Calculated properties

When AlFI* → AlF* + I* on Al/Co-terminated CoAl(110) is calculated with harmonic transition-state theory on optB88-vdW//rev-vdW-DF2 (remark: the same calculation in rev-vdW-DF2 missed its lab check on barriers), the log10 of the reverse rate constant in s⁻¹ at 300 °C, per site at unit coverages is 9.7.
When the point defect O_i in Pd2Si (No. 189) (under 1 bar of O2, if no compound forms) is calculated with PBEsol on rescaled r2SCAN geometries (remark: not checked against measurements), the log₁₀ ceq (dissolved O atoms per host atom, T = 100 °C) is -3.0, the log₁₀ ceq (dissolved O atoms per host atom, T = 400 °C) is -3.6 and the log₁₀ ceq (dissolved O atoms per host atom, T = 800 °C) is -3.7.